Computed values

* La2PbI2 [P-3m1], 2D form, 1-layer slab: HSE06+D3(BJ) (remark: doubtful: it includes the strain energy of another functional's geometry) heat of formation -1.4 eV atom⁻¹
* Ca6PdBi2 [P-62m]: PBEsol heat of formation -0.7 eV atom⁻¹